Simulation summary

r2SCAN meta-GGA gives Bi2Ti8Te in C2/m a log moment slope with log volume of 3.03 and a hydrostatic bulk modulus of 101 GPa.
r2SCAN meta-GGA predicts that GaPdCoSc in F-43m has a log moment slope with log volume of 0.92 and a hydrostatic bulk modulus of 133 GPa.
r2SCAN meta-GGA gives CrPt6Sb in P4/mmm a log moment slope with log volume of 0.44 and a hydrostatic bulk modulus of 219 GPa.
r2SCAN meta-GGA predicts that ZnLa10Si5 in Fmm2 has a log moment slope with log volume of 2.44 and a hydrostatic bulk modulus of 50.1 GPa.
r2SCAN meta-GGA gives RhScBa2O6 in Fm-3m a log moment slope with log volume of 0.11 and a hydrostatic bulk modulus of 158 GPa.
r2SCAN meta-GGA gives In3Co2 in C2/m a log moment slope with log volume of 1.16 and a hydrostatic bulk modulus of 84.9 GPa.
r2SCAN meta-GGA gives Pt4MnLa2Si3 in P-4m2 a log moment slope with log volume of 0.49 and a hydrostatic bulk modulus of 142 GPa.
r2SCAN+U predicts that Fe4LaCa3O12 in Pm has a log moment slope with log volume of 0.22 and a hydrostatic bulk modulus of 173 GPa.